Within HISS, a Si dangling bond back-bonded to three Si atoms near the SiO2/Si(001) interface (model 3) (0.8 Å into the Si from interface 2, total charge -1, reaction: Si-H + H in a bond of the channel → bare Si + H2) (remark: one path at one site in one model; the bonds that change differ from those named; the same calculation in HSE06 missed its lab check) is found to have an energy of the transition state relative to the neutral dangling bond alone, H2 in the gas and an electron at the conduction edge of Si of 1.19 eV.